First-principles data

## O7V2Y2 (#227)
r²SCAN+U results
incompressibility: 211 GPa